Calculated properties

WC gives Cu4Al3GaO8 in C2/m (remark: doubtful: it includes the strain energy of another functional's geometry) an energy of mixing ΔE_mix (reference states: CuAlO2 and CuGaO2, both in space group P63/mmc) of 6.633 meV atom⁻¹.